Computed values

one-shot HSE06 on r2SCAN+rVV10 orbitals and geometries gives a free-standing (001) film of 6 cation layers cut from polar orthorhombic (Pca21) Hf0.5Zr0.5O2 (polar axis c, Hf and Zr in alternate planes, with 1 HCl taken up on each face per 26 Å² cell, faces named by its polarization as cut) (remark: not checked against measurements; the film left that phase as it relaxed, and what it became depends on the search) a surface excess energy per unit area relative to the parent crystal and gaseous HCl at 0 K, averaged over both sides of 0.596 J/m² and an energy measured from the monoclinic (P21/c) bulk and a reservoir of free HCl at 0 K of 230.8 meV per cation.
r2SCAN on r2SCAN+rVV10 geometries gives an unsupported 3-cation-layer HfO2 (201) slab cleaved from the antipolar Pbca phase (indices based on a 10.0 × 5.2 × 5.0 Å unit cell, bare surfaces) (remark: not checked against measurements; the film left that phase as it relaxed, and what it became depends on the search) a slab energy in excess of the bulk crystal divided by the total area of both surfaces of 1.541 J/m², an energy measured from that of the bulk P21/c monoclinic structure of 1230.1 meV per cation and an absolute difference in E_vac between the top and bottom surfaces of 0.00 eV.